Calculated properties

r2SCAN+rVV10 run on one adsorbed Co atom on an Pd(111) substrate (remark: this method missed its lab check on barriers; the slab's magnetism may be an artefact) finished: hopping barrier along the easiest diffusion direction = 0.122 eV
rev-vdW-DF2 run on single H atom adsorbed on the bare Ta-terminated θ-TaN(0001) surface (remark: the same calculation in r2SCAN+rVV10 missed its lab check on barriers) finished: hopping barrier along the easiest diffusion direction = 0.350 eV
rev-vdW-DF2 run on single Pd adatom on 1L-MoS2 (remark: the same calculation in r2SCAN+rVV10 missed its lab check on barriers) finished: hopping barrier along the easiest diffusion direction = 0.387 eV
RPBE run on single Ru adatom on the Co_0.75W_0.25 top layer of Co(0001) (remark: not checked against measurements; a lower route may have been missed; functionals disagree on its spin; the added element's arrangement is assumed) finished: hopping barrier along the easiest diffusion direction = 0.230 eV
RPBE run on single Ru adatom on the W_0.75Ti_0.25 top layer of W(110) (remark: not checked against measurements; the added element's arrangement is assumed) finished: hopping barrier along the easiest diffusion direction = 1.092 eV
DFT-PBEsol run on single Mo adatom on a coherently strained Cu bilayer on a substrate of Rh(111) (remark: not checked against measurements; the adatom is metastable, as it's lower once it enters or rearranges the surface; a lower route may have been missed; functionals disagree on its spin; the added element's arrangement is assumed) finished: hopping barrier along the easiest diffusion direction = 0.120 eV
r2SCAN+rVV10 run on a single Ru adatom on Ru(0001) with W in a quarter of its top layer (remark: not checked against measurements; the program warned about an electronic state; the added element's arrangement is assumed) finished: hopping barrier along the easiest diffusion direction = 0.524 eV
RPBE run on a single Cu adatom on one layer of pseudomorphic Rh on Ir(111) (remark: not checked against measurements; the added element's arrangement is assumed) finished: hopping barrier along the easiest diffusion direction = 0.106 eV